Calculated properties

Within PBEsol, a (10-10)-oriented surface of Mg2FeGa3 (space group P63/mmc) (4.5 Å film) (remark: doubtful) is found to have a spin polarisation near the Fermi level of -22.92 %.
Within HSE06, L21 MnCo2Si (remark: doubtful: the average over energy may be far from the value at the Fermi level itself, and can even change the other way) is found to have a spin polarisation near the Fermi level of 41.91 %.
Within r2SCAN, neutral cobalt on the tantalum site (CoTa) in Ti2Ta2Co (space group I4/mmm) (25-atom cell) is found to have a spin polarisation near the Fermi level of 13.06 % and a largest spin moment on one atom of 1.485 μB.
Within HISS, a (110)-oriented surface of IrCoPtAl (space group P4mm) (3.9 Å film) (remark: doubtful) is found to have a spin polarisation near the Fermi level of 14.40 %.
post-perovskite CaIrO3 was studied in HSE06, where its spin polarisation near the Fermi level equals -100 %.
Neutral manganese on the nickel site (MnNi) (site 3 of 3) in Mn2Fe3Ni5 (space group P2/m) (30-atom cell) was studied in PBEsol (remark: doubtful), where its spin polarisation near the Fermi level equals -8.84 %, its net spin moment of the cell equals 30.37 μB and its largest spin moment on one atom equals 2.551 μB.
V substituting for Nb (site 2 of 2) in Nb2W2S5Te3 (space group P3m1) (1 in 6) was studied in rVV10 (remark: doubtful), where its spin polarisation near the Fermi level equals -10.17 % and its net spin moment of the cell equals 4.455 μB.
A two-dimensional (2D) nanosheet of FeTaTe3 (space group P21/m) (2 layers) was studied in LDA (remark: doubtful), where its spin polarisation near the Fermi level equals 16.72 %.
Palladium on the rhodium site (PdRh) in Y4Rh (space group I-42d) (1 in 6) was studied in HSE06 (remark: doubtful: the cells may be in different spin or electronic states, so their differences needn't come from the stated change), where its spin polarisation near the Fermi level equals 3.86 % and its net spin moment of the cell equals 2.455 μB.
Within r2SCAN, antimony on the phosphorus site (SbP) in FePdP (space group P4/nmm) (1 in 8) is found to have a spin polarisation near the Fermi level of -53.38 %, a net spin moment of the cell of 7.514 μB and a largest spin moment on one atom of 1.591 μB.
Ti4CrCN4 (space group C2/m) was studied in r2SCAN (remark: not the ground state), where its spin polarisation near the Fermi level equals 6.61 % and its largest spin moment on one atom equals 2.386 μB.
Within r2SCAN, chromium on the calcium site (CrCa) in CaCu2O3 (space group Pmmn) (1 in 8) is found to have a spin polarisation near the Fermi level of 3.22 % and a largest spin moment on one atom of 2.508 μB.
A (100)-oriented surface of Fe2CoNi3 (space group Cmmm) (6.9 Å film) was studied in r2SCAN (remark: doubtful), where its spin polarisation near the Fermi level equals -70.85 %.
TiBr2Cl (space group Ama2) was studied in rVV10 (remark: doubtful), where its spin polarisation near the Fermi level equals 23.06 %.
HfMnIr2 (space group Fm-3m) was studied in r2SCAN, where its spin polarisation near the Fermi level equals 44.62 % and its largest spin moment on one atom equals 4.156 μB.
Neutral aluminum on the ruthenium site (AlRu) (8-fold site) in Ru4FeAl5 (space group P4/mmm) (40-atom cell) was studied in r²SCAN+rVV10, where its spin polarisation near the Fermi level equals -14.32 % and its largest spin moment on one atom equals 2.927 μB.